DFT results

With DFT (PBEsol), we obtain for YZr2Au3 (space group P4/mmm) a formation energy per atom of -0.63 eV atom⁻¹. With BEEF-vdW, we obtain for Zr2CdC (space group P63/mmc) a formation energy per atom of -0.57 eV atom⁻¹. With HSE06 hybrid DFT, we obtain for TiAgZn6 (space group P4/mmm) (remark: doubtful: it includes the strain energy of another functional's geometry) a formation energy per atom of -0.09 eV atom⁻¹. With SOGGA, we obtain for Ba4CuAgSb2O8 (space group I4/mmm) (remark: doubtful: it includes the strain energy of another functional's geometry) a formation energy per atom of -1.61 eV atom⁻¹. With SevenNet-l3i5 (machine-learned potential), we obtain for La2Mn3ZnSi4 (space group P-4m2) a formation energy per atom of -0.52 eV atom⁻¹. With DFT (PBEsol), we obtain for Ni4N3 (space group I4/mmm) (remark: doubtful) a formation energy per atom of 0.26 eV atom⁻¹. Calculations on Al2SiO5 (space group Pnnm) with SCAN (remark: doubtful: it includes the strain energy of another functional's geometry) yield a formation energy per atom of -3.30 eV atom⁻¹. Measurements on Al2SiO5 (Pnnm) find a formation enthalpy of -2590.3 kJ/mol (andalusite, 298 K). With rVV10, we obtain for C4H12P10S8 (space group P-1) a formation energy per atom of 0.01 eV atom⁻¹. With PET-OMat-S (machine-learned potential), we obtain for Mo4TiSTe9 (space group Cm) (remark: doubtful: it includes the strain energy of another functional's geometry) a formation energy per atom of -0.37 eV atom⁻¹. With DFT (PBEsol), we obtain for Cs3NaS2 (space group P-4m2) a formation energy per atom of -0.97 eV atom⁻¹. With r²SCAN-L, we obtain for V5IrSi2 (space group P-4m2) (remark: doubtful: it includes the strain energy of another functional's geometry) a formation energy per atom of -0.56 eV atom⁻¹. With r2SCAN meta-GGA, we obtain for La3Al15Ge5O37 (space group Cc) (remark: doubtful: the cell isn't fully relaxed) a formation energy per atom of -2.89 eV atom⁻¹. With r²SCAN-L, we obtain for In7AlSb8 (space group Pmm2) (remark: doubtful: it includes the strain energy of another functional's geometry) a formation energy per atom of 0.01 eV atom⁻¹. Calculations on MnAg10 (space group C2/m) with PET-OMat-S (machine-learned potential) yield a formation energy per atom of 0.04 eV atom⁻¹. With r²SCAN+D3(BJ), we obtain for Ti4PtSe10 (space group P-3m1) a formation energy per atom of -1.13 eV atom⁻¹. Calculations on CuMnCl3I (space group P1) with r2SCAN meta-GGA (remark: doubtful: it includes the strain energy of another functional's geometry) yield a formation energy per atom of -0.94 eV atom⁻¹.